Simulation summary

| Formula | System | Method | Remark | Result |
|---|---|---|---|---|
| AgMg(110) deposited on MgO(110) (rock salt type) | - | r²SCAN+rVV10 | - | interfacial distance 2.24 Å |
| interface between crystalline AuW and HfO2, with 2 interfacial O atoms per nm² | - | r²SCAN with HSE06 band edges | a learned potential made the glass; doubtful | p-type Schottky barrier 3.297 eV |
| ScSb(100) on CrN(100) | - | r²SCAN+rVV10 | this method failed a lab check: work of separation | interfacial work of separation 1.47 J/m^2 |
| C incorporated on Ge or Si sites at the SiO2/Si0.5Ge0.5(001) heterojunction interface | 1.62×10¹⁴ per cm² | DFT-r2SCAN | energies inside the oxide are probably several eV too high; an idealized interface; this method failed its lab check | energy on the Si site in the first atomic layer of Si0.5Ge0.5 relative to the main interface site 3.51 eV; energy change on moving the impurity from the main interface site to the O site in the bulk of SiO2 3.11 eV; energy change on moving the impurity from the main interface site to the Si site in the bulk of SiO2 5.51 eV |
| hexagonal Co(10-11) contact on Cu2HgSiTe4(110) | - | r²SCAN+rVV10 with HSE06 band edges | this method failed a lab check: a barrier's change between two metals on one substrate | n-type Schottky barrier 0.27 eV; p-type Schottky barrier 0.42 eV |
| Te substituting for As at the Al(001)/GaAs(001) interface, As-terminated | 1.56×10¹⁴ per cm² | DFT-HSE06 | an idealized interface; the same calculation in r2SCAN failed its lab check on Si and Ge | change in the conduction-band Schottky barrier with dopant segregation (doped − undoped) -0.34 eV |
| CuPd(110) deposited on TiO2-terminated SrTiO3(001) (cubic perovskite type) | - | r²SCAN+rVV10 with HSE06 band edges | - | n-type Schottky barrier 0.57 eV |
| RhTe2/single-layer GaTe junction | - | r²SCAN+rVV10 with HSE06 band edges | this method failed a lab check: a barrier's change between two contacts, against spectra | n-type Schottky barrier 1.035 eV; p-type Schottky barrier 1.088 eV |